{"compound": "YSc3InN5", "space_group": "Cm", "method": "PET-OMat-S+D3(BJ) (machine-learned potential)", "lowest ω_opt(Γ) (< 0 if imaginary) [cm-1]": 126.7}
{"compound": "ordered InP0.5As0.5", "space_group": "P-4m2", "system": "biaxial ε∥ = +1.5%, (001) plane", "method": "PBEsol", "lowest ω_opt(Γ) (< 0 if imaginary) [cm-1]": 57.66}